{"compound": "amorphous In₂O₃", "system": "O atom (bonded to 4 In; 3.73 Å from the defect) at an O vacancy (charge +2; the missing O was bonded to 3 In; nearest metals In at 2.3 Å, In at 2.3 Å, In at 2.6 Å, In at 3.0 Å and In at 3.5 Å)", "method": "HSE06 on r2SCAN geometries", "remark": "such values missed their lab check; a learned potential made the glass; includes a lasting rearrangement of the glass", "C_Q(¹⁷O) [MHz]": -1.98}
{"compound": "oxygen-transfer redox reaction MoBr₄(g) + N₂O(g) → MoOBr₄(g) + N₂(g)", "method": "ωB97M-V//ωB97X-D3(BJ)", "remark": "this method missed its lab check on transition metals' reaction enthalpies", "ΔH_rxn at 298 K [kJ/mol]": -242.8, "reaction free energy ΔG at 100 °C and 1 bar [kJ/mol]": -239.4, "reaction free energy ΔG at 200 °C and 1 bar [kJ/mol]": -239.4, "reaction free energy ΔG at 300 °C and 1 bar [kJ/mol]": -239.6, "reaction free energy ΔG at 400 °C and 1 bar [kJ/mol]": -240.0}
{"compound": "B(NH₂)₂–NHB(NH₂)₂ cluster model of boron nitride with its B–N bond cleaved by HF₂⁻ in aqueous solution", "system": "associative attack at 1 molar etchant, with 3 more water molecules included explicitly", "method": "r2SCAN-D4/SMD//B3LYP-D4", "remark": "this method missed its lab check", "G(product complex) − G(separated reactants) at 25 °C [kJ/mol]": -18.3}
{"compound": "bare beta-Ga₂O₃(010)", "system": "reaction Ga(OiPr)* + iPrOH(g) → Ga(OiPr)2* + H* (on O) at a top Ga atom (originally bonded to 3 O), surface unit cell of 1.37 nm²", "method": "rev-vdW-DF2//r2SCAN+rVV10", "remark": "not checked against measurements; a state may be metastable; the surface is metastable, as it has a lower form", "energy of reaction for ligand uptake [eV]": -2.07}
{"compound": "acetic acid adsorbed on chlorinated α-Al2O3(0001), with 5.1 terminal Cl and 5.1 bridging OH per nm²", "system": "non-dissociative adsorption, θ = 0.73 nm⁻²", "method": "HSE06-D3//r2SCAN+rVV10", "remark": "not checked against measurements", "adsorbate binding energy E_b (more negative = stronger binding) [eV]": -1.09}
{"compound": "alpha-quartz O₂Si", "system": "complex formed by a zirconium substitutional on silicon and a copper interstitial, lowest-energy structure taken separately for each charge", "method": "HSE", "remark": "not checked against measurements", "relaxation volume (charge state +2, electron reservoir at the VBM) [Å3]": 14.4, "charge-state +2 relaxation volume, Fermi level pinned to the conduction band edge [Å3]": 48.1}
{"compound": "GeLuPd", "space_group": "Imm2", "system": "DFT-r2SCAN optimised structure, a_0 < c_0 < b_0", "method": "LAK", "ballistic-limit conductance per cross-sectional area, current crossing the (001) plane [×10¹⁵ S/m²]": 0.220, "ballistic-limit conductance per cross-sectional area, current crossing the (100) plane [×10¹⁵ S/m²]": 0.411, "ballistic-limit conductance per cross-sectional area, current crossing the (010) plane [×10¹⁵ S/m²]": 0.209, "ballistic-limit conductance per cross-sectional area, current crossing the (110) plane [×10¹⁵ S/m²]": 0.406, "ballistic-limit conductance per cross-sectional area, current crossing the (101) plane [×10¹⁵ S/m²]": 0.374, "ballistic-limit conductance per cross-sectional area, current crossing the (011) plane [×10¹⁵ S/m²]": 0.220}
{"compound": "clean MgO(100) slab", "system": "B atom (in B2H6; bonded to 4 H) of reacted B2H6 (rearranged), surface coverage 0.71 nm⁻²", "method": "PBEsol ΔSCF on r2SCAN+rVV10 geometries", "remark": "not checked against measurements; other products may be lower", "B 1s XPS chemical shift referenced to the B atom bonded to B and 4 H in the free B₂H₆ molecule [eV]": -3.71}
{"compound": "β-Si3N4(0001) with 6.0 NH2 and 6.0 NH per nm²", "system": "reaction N-H* + Y(MeCp)3 → N-Y(MeCp)2* + MeCpH (first ligand exchange), 1.50 nm² cell", "method": "HSE06-D3(BJ)//r2SCAN+rVV10", "remark": "r2SCAN+rVV10 missed its lab check on barriers", "activation energy from the adsorbed state [eV]": 1.86, "transition state energy E_TS referenced to the non-interacting reactants [eV]": 0.71, "reverse activation energy relative to the adsorbed products [eV]": 0.86, "effective barrier with desorption included (largest climb from any state to a later one along the reaction path) [eV]": 1.86}
{"compound": "europium-doped ZrO₂, antipolar orthorhombic phase (Pbca), 12.5% of cation sites doped, 3.12% of oxygen sites vacant as compensation", "system": "zero pressure, one Zr₂₈Eu₄O₆₂ SQS", "method": "r2SCAN+rVV10", "remark": "not checked against measurements", "shortest lattice parameter of the pseudocubic cell [Å]": 5.110, "intermediate-length cell edge in the pseudocubic setting [Å]": 5.158, "longest edge of the pseudocubic cell [Å]": 5.251}
{"compound": "clean GaAs(110) slab", "system": "C atom (bonded to 3 H and Ga; C-Ga 1.96 Å) of intact adsorbed GaMe3, surface coverage 0.74 nm⁻²", "method": "PBEsol ΔSCF on r2SCAN+rVV10 geometries", "remark": "not checked against measurements; at best metastable, as a reacted form is lower", "ΔE_B(C 1s) relative to gas-phase TMGa (C bound to 3 H and Ga) [eV]": -1.44}
{"compound": "MoCl₅* → MoCl₄* + Cl* elementary reaction on Si-terminated Mo₃Si ((110) facet) with an Cl precoverage of 7.4 per nm²", "system": "1.35 nm² surface supercell", "method": "harmonic transition-state theory on RPBE//rev-vdW-DF2", "remark": "the layer rearranges into a higher form than its reference, and a lower one may exist; may be too fast, as any rise to the separated fragments isn't counted", "log₁₀ of the reaction probability per gas-surface collision at 300 °C, without blocking by the layer": -37.2}
{"compound": "amorphous Ga-Zn-O with Ga:Zn = 2:1", "system": "O atom (of a hydroxyl; neighbours Ga at 1.94 Å (which has 5 O), Ga at 2.01 Å (5 O); H at 0.983 Å; 0.98 Å from the defect) at interstitial H (charge +1; as a hydroxyl; nearest metals Ga at 2.4 Å, Ga at 2.5 Å, Zn at 2.8 Å, Zn at 2.9 Å and Zn at 3.3 Å), broadening of 1 eV, energy axis shifted so the ZnO peak matches experiment", "method": "r2SCAN with a full core hole", "remark": "not checked against measurements; a learned potential made the glass; includes a lasting rearrangement of the glass", "σ_peak of the O K-edge absorption (single peak) [Mb]": 1.39}
{"compound": "gaseous YCl3(SMe2)", "system": "name: trichloro(dimethyl sulfide)yttrium", "method": "binary-encounter-Bethe (BEB) theory on G0W0 levels//ωB97X-D3(BJ)", "remark": "not checked against measurements", "total electron-impact ionization cross section at 12 eV [Å²]": 0.591, "total electron-impact ionization cross section at 15 eV [Å²]": 4.13, "total electron-impact ionization cross section at 20 eV [Å²]": 9.98, "total electron-impact ionization cross section at 30 eV [Å²]": 17.7, "total electron-impact ionization cross section at 50 eV [Å²]": 23.6, "total electron-impact ionization cross section at 70 eV [Å²]": 24.5}
{"compound": "zircon-type HfO₄Si", "system": "copper substitutional on hafnium, charge -2, spin 1/2, about C2v symmetry, nucleus: O with 1 Si at 1.62 Å, 1 Cu at 2.06 Å and 1 Hf at 2.19 Å, 2.06 Å from the atom with the most spin, mean of 2 alike", "method": "r2SCAN on HSE06 geometries", "electric quadrupole interaction constant eQV_zz/h of O-17 [MHz]": 3.45, "spin density integrated over the atom's Voronoi cell [electrons]": 0.053}
{"compound": "amorphous indium gallium zinc oxide with an atomic ratio of In:Ga:Zn = 5:1:6", "system": "Ga atom (neighbours O at 1.85, 1.86 and 1.91 Å; H at 1.55 Å; nearest metal Zn at 2.96 Å; 1.55 Å from the defect) at an O vacancy holding two H (charge 0; as one H on metal and a hydroxyl; the missing O was bonded to 2 In and 1 Ga; nearest metals Ga at 1.9 Å, In at 2.3 Å, In at 2.5 Å, Zn at 3.2 Å and Zn at 3.8 Å)", "method": "LAK ΔSCF on r2SCAN geometries", "remark": "not checked against measurements; a learned potential made the glass; it may ionize in a larger cell", "Ga 2p core-level shift (CLS) from the mean Ga binding energy in the pristine film [eV]": 0.17}
{"compound": "polar orthorhombic (Pca21) HfO2 with La on 6.25% of the cation sites and compensating vacancies on 1.56% of the O sites", "system": "(001) film at -1% biaxial strain, one quasi-random Hf30La2O63 cell, uniform polarization reversal through the tetragonal structure", "method": "r²SCAN", "remark": "not checked against measurements; the tetragonal structure is distorted", "ferroelectric switching energy barrier [meV per formula unit]": 75.0, "total energy change on polarization reversal with the dopant configuration frozen [meV per formula unit]": 48.1, "half of the polarisation reversal 2P_s along the c-axis [μC/cm²]": 48.7}
{"compound": "CTa", "space_group": "Fm3̄m", "system": "vacancy-mediated hafnium diffusion, replacing tantalum, with a tantalum-site vacancy as its partner", "method": "RPBE on r2SCAN geometries", "remark": "not checked against measurements; activation energies built on it missed their lab check", "3D migration barrier [eV]": 5.34, "highest transition-state energy among the impurity hops, referenced to the ground-state impurity–vacancy complex [eV]": 5.34}
{"compound": "α-As₂Te₃", "space_group": "C2/m", "system": "potassium substitutional on arsenic, 4i lattice site bonded to 3 Te, mean bond length 2.67 Å, formation energies referenced to the elements in their standard phases", "method": "r2SCAN+rVV10 with HSE06 band edges", "remark": "a lower state may be missing; not checked against measurements", "E_form (E_F at midgap) [eV]": -1.17, "thermodynamically stable charge state at E_F = E_VBM + E_g/2 [e]": -2}
{"compound": "a single Cr adatom on bare β-Mo2N(001)", "method": "transition-state theory on rev-vdW-DF2", "remark": "the same calculation in r2SCAN+rVV10 missed its lab check on barriers", "single-path hopping rate in the most favourable direction at 25 °C [s⁻¹]": 4100, "single-path hopping rate in the most favourable direction at 100 °C [s⁻¹]": 240000, "single-path hopping rate in the most favourable direction at 250 °C [s⁻¹]": 2.4e+07, "single-path hopping rate in the most favourable direction at 400 °C [s⁻¹]": 3.2e+08}
{"compound": "Al₃Ru₂", "space_group": "I4/mmm", "system": "zirconium substitutional on ruthenium, chemical potentials bounded by the elemental phases or spontaneous vacancy formation, competing compounds not considered", "method": "optB86b-vdW on r2SCAN geometries", "remark": "not checked against measurements", "dissolution energy of Zr from bulk Zr (Ru-rich) [eV]": 1.43, "dissolution energy of Zr from bulk Zr (Al-rich) [eV]": -0.24}
{"compound": "AlCl₃* on Al₃Ti(110) (Al-terminated) with 6.4 I per nm² pre-adsorbed", "system": "1.4 nm² surface supercell", "method": "rev-vdW-DF2", "remark": "an adsorbed state may be short-lived; the layer has a lower arrangement that the search missed", "maximum Al–Cl bond distance in the adsorbate [Å]": 2.14}
{"compound": "HfO2/SiO2 on Si0.75Ge0.25(001) strained to Si", "system": "Si atom (bonded to 3 Si at 2.30 to 2.33 Å; 2.6 Å from the defect's centre; 4.6 Å into the Si0.75Ge0.25 from the Si0.75Ge0.25/SiO2 interface at the channel's upper face) at C on Si's site with added H (charge -1; 3.0 Å into the Si0.75Ge0.25 from the Si0.75Ge0.25/SiO2 interface at the channel's upper face) in a stack", "method": "HSE06 ΔSCF", "remark": "atoms' shifts narrowly missed their lab check; one small model of the interface; the alloy is an ordered stand-in; the frozen core made Si's shifts 12% too large in test molecules", "Si 2p core-level shift (CLS) from the mean binding energy inside the Si₀.₇₅Ge₀.₂₅ in the absence of the defect [eV]": -1.46}
{"compound": "initially bare Ru(0001), after adding 15.9 O per nm²", "system": "one impact of a neutral 25 eV Ar atom, incident along the normal, on a line that passes 0.79 Å from O 1.2 Å above the top and 0.77 Å from Ru at the top, slab at 0 K, depths below the host's highest atom, negative above it", "method": "r2SCAN molecular dynamics", "remark": "one trajectory, not a mean", "increase in potential energy at t = 56.9 fs [eV]": 13.93, "increase in potential energy at t = 71.9 fs [eV]": 15.62, "increase in potential energy at t = 86.9 fs [eV]": 11.65, "increase in potential energy at t = 101.7 fs [eV]": 14.93, "increase in potential energy at t = 142.2 fs [eV]": 11.81, "increase in potential energy at t = 469.6 fs [eV]": 6.45}